Computed values

[vdW-DF-cx] Fe-Co compound FeCo2 in #63, (001) slab, 8.1 Å film: electron work function = 4.8 eV
[LDA] C54 TiSi2(010) slab in #70, 10.2 Å film: electron work function = 4.8 eV [experimental value: TiSi2 (Fddd): work function 4 eV (approximate mid-value of reported values)]
[r2SCAN] L12 Au3Ag(111) slab in #221, 4.7 Å film (remark: doubtful): electron work function = 5.2 eV
[r2SCAN] TiGa3, (100) film, about 8 Å thick, with Ge for the outermost Ga: electron work function = 4.3 eV
[PW91] rock-salt ZrN in Fm-3m, (001) surface, 6.8 Å film: electron work function = 2.2 eV [experimental value: ZrN (Fm-3m): work function 3.9 eV]
[r2SCAN] Ir-Co compound Ir2Co3 in #71, (001) slab, 19.4 Å film (remark: doubtful): electron work function = 4.8 eV
[PBEsol] TaSiC2(10-10) slab in #186, 13.9 Å film: electron work function = 3.8 eV
[r²SCAN+rVV10] MoAlB MAB phase(001) slab in #63, 9.3 Å film: electron work function = 4.4 eV